DFT (PBEsol) gives the band of the bend of SH bonded to Ge and Hf (the higher in wavenumber of 2 such; one mode per cell) at the reacting site after the step S-H* + HfCl4 → S-HfCl3* + HCl on Ge(100)-(2×1) surface made up of H–Ge–Ge–SH dimers with all SH groups on one side of the row (1.3 nm² surface cell) (remark: not checked against measurements; the product may have lower forms) an infrared intensity (per cell, field normal to the surface) of 0.0 km/mol. DD-PBE0 on HSE06 geometries gives substitutional manganese on the hafnium site in HfO4Zr (Pc, No. 7) (polar orthorhombic phase, Hf and Zr in alternate (001) planes, charge -1, spin 2, about C1 symmetry, nucleus: O with 1 Mn at 1.97 Å, 1 Hf at 2.07 Å and 1 Zr at 2.20 Å, 1.97 Å from the atom with the most spin) (remark: the sign means little, as η is near 1) a quadrupole coupling eQVzz/h of ¹⁷O of -3.31 MHz. PBEsol + Kubo-Greenwood gives aluminum atoms randomly occupying nickel lattice sites in AlNi3 (Pm-3m, No. 221) (defects on 12.0 out of 100 sites in the crystal or 16% of nickel positions, ferromagnetic start, no atomic motion, orientational average, majority and minority spins conducting in parallel) (remark: spin-orbit coupling, which is left out, would probably raise it; any ferromagnetism of this host is weak, and may not be real) a residual resistivity of 143 μΩ cm and a residual resistivity per defect concentration of 12 μΩ cm per % of sites. ωB97M-V//r²SCAN+rVV10 with a CCSD(T) cluster correction gives the reaction O-SiH(NMe2)2* + NH3 → O-SiH(NH2)(NMe2)* + HNMe2 (co-reactant's ligand exchange; following O-H* + SiH(NMe2)3 → O-SiH(NMe2)2* + HNMe2; the grafted Si is bonded to one O of the surface) on α-cristobalite SiO2(101) with 4.9 single silanols per nm² (1.63 nm² cell) (remark: r2SCAN+rVV10 missed its lab check on barriers; a higher saddle may lie on the way; the saddle covers only a later part of the step; the saddle covers only part of the step; the saddle may be that of another motion) a reverse barrier (largest rise from a minimum to a saddle) of 0.58 eV. ωB97M-V/C-PCM//B3LYP-D4 gives the aqueous oxidation of the Si-Si bond of SiH(OSiH3)2-SiH3 (a cluster model of silicon's native oxide) by H2SO5 (3 additional explicit water molecules, 1 M preassociated etchant, single-step oxidation) (remark: this method missed its lab check) a Gibbs energy of the reactant complex relative to the separated reactants (25 °C) of 32.1 kJ/mol, a Gibbs energy of the transition state relative to the separated reactants (2 Si-O bonds form, Si-Si breaks, O-O breaks and 2 H transfers, 25 °C) of 102.4 kJ/mol and a Gibbs energy of the product complex relative to the separated reactants (25 °C) of -526.4 kJ/mol. r²SCAN+rVV10 predicts that antipolar Pbca-Hf0.25Zr0.75O2 with 6.25% of the host cations replaced by aluminum and 1.56% of the oxygen sites left vacant to compensate (no applied stress, one SQS realization with cell contents Zr23Hf7Al2O63) (remark: not checked against measurements) has an energy relative to the polar Pca21 phase of 4.7 meV per formula unit. DFT (r2SCAN) gives Ag solute in CMo2 (Pbcn, No. 60) (chemical-potential range limited by precipitation of the pure elements or by vacancies forming spontaneously, without other compounds as competing phases) (remark: this method missed its lab check) an equilibrium activation energy of diffusion by Mo vacancies, from its most stable site (Mo-rich) of 5.05 eV and an equilibrium activation energy of diffusion by Mo vacancies, from its most stable site (C-rich) of 4.79 eV. transition-state theory on PBEsol predicts that an isolated Ti adatom on Pd(111) (remark: the same calculation in r2SCAN+rVV10 missed its lab check on barriers) has a rate per path of hopping in the easiest direction (25 °C) of 3.8e+09 s⁻¹, a rate per path of hopping in the easiest direction (100 °C) of 1.5e+10 s⁻¹, a rate per path of hopping in the easiest direction (250 °C) of 7.5e+10 s⁻¹ and a rate per path of hopping in the easiest direction (400 °C) of 1.8e+11 s⁻¹. LAK on r²SCAN geometries predicts that a Ga atom (bonded to 5 O; to 4 O without the defect; 2.43 Å from the defect) at interstitial H (charge -1; as a hydroxyl; nearest metals Ga at 2.4 Å, Zn at 2.7 Å, Ga at 2.8 Å, Ga at 3.0 Å and Ga at 3.0 Å) in amorphous Ga-Zn oxide (Ga:Zn = 2:1) (remark: such values missed their lab check; a learned potential made the glass; metals trap two of the electrons) has a quadrupole coupling C_Q of ⁷¹Ga of 15.4 MHz. optB86b-vdW on r²SCAN geometries gives Sn migration by the vacancy mechanism in IrAl (Pm-3m) (starting from Sn on Ir's site and a vacancy of Ir, whose lowest pair has Sn moved to Al's site) (remark: not checked against measurements; a lower resting form in this method isn't counted; may not be converged with the cell's size; the host rearranges differently round the pair and the lone vacancy) a solute-vacancy binding energy (positive if they attract) of 0.11 eV. HSE06-D3(BJ)//r²SCAN+rVV10 gives the etch step (*Si)CH3 + H(g) → *Si• + CH4(g) (H• breaking the last C-Si back bond, from the C side; once the site has reacted with 2 H2) on 4H-SiC(000-1), with one H on each top C atom (0.98 nm² cell) (remark: this method missed its lab check on barriers; a lower path may exist; on the hexagonally stacked one of this polytype's two terraces; semilocal DFT tends to lower or remove radicals' barriers) an activation barrier (from the adsorbed state) of 0.33 eV, a transition-state energy (relative to the separated reactants) of 0.30 eV and an overall barrier (largest rise from any state to a later one, desorption included) of 0.33 eV. rev-vdW-DF2 on r²SCAN+rVV10 geometries predicts that one NH3 molecule in amorphous SiOₓ with x = 1.5 (modelled as Si44O66) (at one cell's bottleneck, in a ring of 9 Si and 6 O atoms, centred 1.85 Å from the nearest atom of the undisturbed glass, closest contact H to O 1.90 Å) (remark: not checked against measurements; the glass is a bond-switching model; for the intact gas, which may also react with the glass) has a barrier to permeation (highest point of the easiest path through the glass, relative to the free gas) of 0.90 eV and a barrier to diffusion (highest point of the easiest path through the glass, relative to the lowest site) of 1.47 eV. r²SCAN+rVV10 predicts that an SnS-type monolayer of SiSe (uniform polarization reversal at fixed lattice, at the transition state) (remark: not checked against measurements) has a shortest Si-Se distance (Si with 5 neighbors) of 2.38 Å and a longest Si-Se distance (Si with 5 neighbors) of 3.56 Å. RPBE gives a single Au atom adsorbed on W(110) at a biaxial strain of −3% (remark: not checked against measurements) a hopping diffusion barrier in the easiest direction of 0.191 eV. DFT (r2SCAN) predicts that an Co atom inserted into amorphous Zn2SiO4 (in charge state +3, EF = (E_VBM + E_CBM)/2, averaged over the most favourable site per cell) (remark: not checked against measurements; a learned potential made the glass) has a solution energy (against bulk Co) of 0.82 eV and a solution energy (against a free Co atom) of -3.81 eV. DFT (r2SCAN) predicts that InSb (F-43m) with C replacing 3.12% of the Sb atoms (4.5×10²⁰ cm⁻³) (neutral dopants in a periodic supercell, lattice constants fixed at the undoped r2SCAN+rVV10 values, without SOC) (remark: not checked against measurements) has a number of free holes per dopant of 1. DFT (r2SCAN) predicts that an O atom (bonded to 2 Ga and 2 Zn; 3.13 Å from the defect) at interstitial H (charge -1; as a hydroxyl; nearest metals Zn at 2.3 Å, Zn at 2.4 Å, Zn at 2.6 Å, Ga at 2.8 Å and Ga at 3.5 Å) in a-InGaZnO (In:Ga:Zn = 1:2:1) (remark: not checked against measurements; a learned potential made the glass; metals trap two of the electrons, and in HSE06 such forms are almost never as stable as charge +1; includes a lasting rearrangement of the glass; without the cell's charged background, about 0.2 eV higher per unit of positive charge; with the core hole its sign may differ) has an initial-state O 1s binding-energy shift (relative to its element's mean in the defect-free film) of 0.60 eV and an initial-state O 1s binding-energy shift (relative to the same atom without the defect) of -0.24 eV. detailed balance with unit sticking on optB88-vdW//rev-vdW-DF2 predicts that ring fragment cyclo[C(CHCH3)CHCHCHCH] adsorbed on the Al-terminated Ni2Al3(10-11) facet (remark: the same calculation in rev-vdW-DF2 missed its lab check on binding energies) has a log10 of the desorption rate constant in s⁻¹ (200 °C) of -11.7, a log10 of the desorption rate constant in s⁻¹ (300 °C) of -6.5 and a log10 of the desorption rate constant in s⁻¹ (400 °C) of -2.8. rev-vdW-DF2 predicts that HCOO on Ru(10-15) with 2.4 Me-amd nm⁻² preadsorbed (1.69 nm² cell, Me-amd: N,N'-dimethylacetamidinate) (remark: this method missed its lab check on clean surfaces; the clean surface's cell may differ in width) has a change in adsorption energy from the clean surface (positive if weaker) of 0.53 eV. ωB97M-V/SMD//B3LYP-D4 predicts that the aqueous cleavage of the Si-Si bond of SiH-Si at a corner of a ten-atom silicon cage capped with H, as on a (111) face (a cluster model of silicon), by OH⁻ with N(CH3)4⁺ (3 additional explicit water molecules, 1 M preassociated etchant, associative pathway) (remark: this method missed its lab check) has an electronic energy of the reactant complex relative to the separated reactants of -34.7 kJ/mol, an electronic energy of the first transition state relative to the separated reactants (Si-O forms) of -15.7 kJ/mol, an electronic energy of the first intermediate relative to the separated reactants (adduct) of -51.7 kJ/mol, an electronic energy of the second intermediate relative to the separated reactants (with the bond broken and a new group on the center) of -44.3 kJ/mol, an electronic energy of the third transition state relative to the separated reactants (H transfer) of -10.1 kJ/mol and an electronic energy of the product complex relative to the separated reactants of -107.3 kJ/mol. HISS predicts that an interstitial iron atom in sapphire (Al2O3) (net magnetization 2 μB (q = +4), 1 μB (q = +3)) (remark: an unsure charge correction) has a mass-weighted displacement ΔQ between the charge states (+4/+3) of 1.01 amu^½ Å and a largest displacement of an atom between the charge states (+4/+3) of 0.07 Å. r²SCAN molecular dynamics gives the recoil ejection of Si from the surface of reconstructed a-Si3N4 surface with NH2 and NH groups, further modified with 3.4 HF per nm² (kick along the outward normal to the Si atom and not to its ligands, which has 3 Si-N and 1 Si-F bonds to the surface or its ligands and lies 2.02 Å below the highest atom, 1.16 nm² cell at 0 K) (remark: not checked against measurements; it probably has to squeeze past another atom; a learned potential made the glass) a threshold recoil energy (at which the Si leaves as SiF) of 18.5 eV. binary-encounter-Bethe (BEB) theory on G0W0 levels//ωB97X-D3(BJ) gives gaseous As(SiH3)3 (name: tris(silyl)arsine) (remark: not checked against measurements) an electron energy at the peak of the ionization cross section of 56 eV. HSE06 on r²SCAN geometries predicts that an O atom (bonded to 3 Ga; 2.73 Å from the defect) at an O vacancy holding one H (charge -1; as H on metal; the missing O was bonded to 3 Ga; nearest metals Ga at 2.0 Å, Ga at 2.0 Å, Ga at 2.6 Å, Ga at 2.7 Å and Ga at 3.0 Å) in a-Ga2O3 (remark: such values missed their lab check; a learned potential made the glass; metals trap two of the electrons) has a quadrupole coupling C_Q of ¹⁷O of 5.67 MHz.